PtSnS2Se2 in C2/m, -1.6% uniaxial strain along [001]
functional: PBE0
calculated bandgap energy: 1.76 eV

AgCuZn4 in C2/m
functional: r2SCAN+D3(BJ)-ATM
calculated bandgap energy: 0.00 eV

Co4MnSc in F-43m, on the lattice of YMnCo4
functional: PBEsol+DMFT
calculated bandgap energy: 0.00 eV

BiBa2SbO6 in R-3
functional: HSE
calculated bandgap energy: 2.86 eV